Formula, Symmetry, Case, lab value, Functional, Result
SnIrSe, Pbca, -, -, optB86b-vdW, volumetric mass density 10.69 g/cm^3; energy relative to competing phases 26 meV per atom
BaGaGe, P6₃/mmc, (101̄4) slab, -, RPBE, ΔE_H (RPBE) -0.13 eV; adsorption energy of OH calculated with the RPBE functional -0.94 eV; H adsorption energy minus OH adsorption energy (RPBE) 0.82 eV
K₁₆Na₁₆ZrO₃(TeO₃)₁₅, P3, -, -, r2SCAN, enthalpy of formation -1.65 eV atom⁻¹
LaNiGa, P2₁/c, -, -, r2SCAN+rVV10, elastic shear modulus 26 GPa; modulus of elasticity in tension 69 GPa
Hf₂GaSb₃, P4̄m2, -, -, r2SCAN, elastic shear modulus 67 GPa; modulus of elasticity in tension 165 GPa
ZnIn2Te4, I-4, -, -, r2SCAN+rVV10, V/N 33.4 Å³ per atom
RbAu₂Bi₄, P4₂/mnm, (001) slab, -, r2SCAN+rVV10, workfunction 3.67 eV
Fe₇Ni₃, P4/mmm, -, -, r2SCAN, enthalpy of formation -0.04 eV atom⁻¹
Y2Mo4O15, P21/c, -, -, r2SCAN+U, bulk modulus B_0 47 GPa
titanium trisulfide, P2₁/m, -, -, "r2SCAN, over all directions", electron effective mass m* 0.89 m₀
FeIr₃, Pm3̄m, (211) slab, -, r2SCAN, γ_surf 2.71 J/m^2
G-La2Si2O7, P21/c, -, "La2Si2O7 (phase not stated): refractive index 1.752 (at 589 nm, least principal value)", "r2SCAN, of the electrons alone, at long wavelengths", real part of the refractive index 1.796; birefringence 0.007
bismuth ruthenate pyrochlore, -, -, -, r2SCAN, elongation of the crystal's equilibrium form 1; flatness of the Wulff construction 1; weighted surface energy of the Wulff shape 0.95 J/m^2; formation energy of a 5-nanometer particle -1.133 eV atom⁻¹; Wadell sphericity of the Wulff polyhedron 0.96
alpha-strontium metatantalate, -, -, -, r2SCAN, bulk modulus B_0 137 GPa
Cu2InAlTe4, I-4, -, -, HSE06, calculated minimum direct band gap 1.56 eV; bandgap calculated with spin–orbit coupling (SOC) 1.32 eV; volumetric mass density 5.56 g/cm^3; energy relative to competing phases 3 meV per atom
Ga4SnSb2Se, I-42m, -, -, r2SCAN, volumetric mass density 5.36 g/cm^3; energy relative to competing phases 44 meV per atom; E_coh 3.01 eV atom⁻¹
nickelphosphide (trinickel phosphide), -, -, formation enthalpy -50.2 kcal/mol (298 K), the RPA on formation and cohesion (on r2SCAN's orbitals), formation energy E_f at the RPA level -0.36 eV atom⁻¹; cohesive energy E_coh from ACFDT-RPA 4.39 eV atom⁻¹
TiSi2O6, C2/c, "neutral O vacancy, O-rich", -, r2SCAN, E_form 5.60 eV
W₂Mo₃C, P4₁32, no spin, -, r2SCAN, enthalpy of formation 0.19 eV atom⁻¹
PaCu₂Ga₂, P4/nmm, -, -, r2SCAN, bulk modulus B_0 130 GPa
cesium aluminate, Fd3̄m, (111) slab, -, "HSE06, as a correction to r2SCAN+rVV10", IP_HSE06 5.30 eV; electron affinity χ of the lowest-energy surface calculated with HSE06 -0.93 eV
BiPtSe, P2₁3, (210) slab, -, RPBE, workfunction 4.30 eV
Bi₄SnTe₇, P3̄m1, -, "formation enthalpy -255.8 kJ/mol (298 K, EMF)", HSE06+D3, enthalpy of formation -0.27 eV atom⁻¹
ZrTi₁₅Sn₈O₄₈, C2, -, -, r2SCANh, calculated VBM–CBM gap 3.30 eV